Computed values

compound & lab value & theory & remark & result \\
\hline
Cu3Au-type NbIr$_3$(110) on top of monoclinic Al$_2$O$_3$(100) & - & r2SCAN+rVV10 with HSE06 band edges & this method failed a lab check: a barrier's change between two metals on one substrate & electron barrier 2.42 eV; hole barrier 4.22 eV \\
P42/mnm TaO2(101) on Fd-3m Si(111) & - & r2SCAN+rVV10 & - & shortest distance across 1.71 Å; interface dipole -1.57 eV \\
RhGe on AlP(001) & - & r2SCAN & - & interface energy 1.13 J/m² \\
B1 BaO & shear modulus 35.37 GPa (rock salt, 298 K, adiabatic, Hill average of single-crystal constants, ultrasonic pulse) & r2SCAN & - & shear modulus 37 GPa; Young's modulus 96 GPa \\
monoclinic Co$_2$Al$_9$(001)/tetragonal WSi$_2$(001) & - & r2SCAN+rVV10 & - & work of separation 3.25 J/m²; shortest distance across 2.09 Å; contact potential -0.211 eV \\
BiOF (001)/BaSnF₆ (10-10) interface & - & r2SCAN+rVV10 & - & work of separation 0.374 J/m²; shortest distance across 2.50 Å; interface dipole -0.297 eV \\
Au(111)–Sr-terminated orthorhombic perovskite-type SrHfO$_3$(010) interface & - & r2SCAN+rVV10 & this method failed a lab check: a work of adhesion's change between two substrates & work of separation 0.790 J/m²; work of adhesion (at most twice the metal's surface energy) 0.795 J/m²; contact angle 111 degrees \\
orthorhombic Ba$_3$P$_4$(110)/TiO$_2$(110) [P4$_2$/mnm] & - & r2SCAN+rVV10 & - & work of separation 0.876 J/m²; shortest distance across 2.63 Å; interface dipole -1.81 eV \\
P4mm PbTiO3(100) on R-3m CaGa2As2(10-14) & - & r2SCAN+rVV10 & - & work of separation 1.13 J/m²; shortest distance across 2.12 Å; interface dipole -0.105 eV \\
cubic YPt$_3$(100)/tetragonal AgIn$_5$Se$_8$(001) & - & r2SCAN+rVV10 & this method failed a lab check: work of separation & work of separation 1.65 J/m² \\
Cmcm CaAg(010) on 6H SiC(10-10) & - & r2SCAN+rVV10 & - & shortest distance across 2.32 Å; interface dipole -2.34 eV \\
I4mm Pb2ZrTiO6(110) [perovskite (100)] on Pbam Bi2Al4O9(001) & - & r2SCAN+rVV10 with HSE06 band edges & - & valence offset (film less substrate) 0.679 eV \\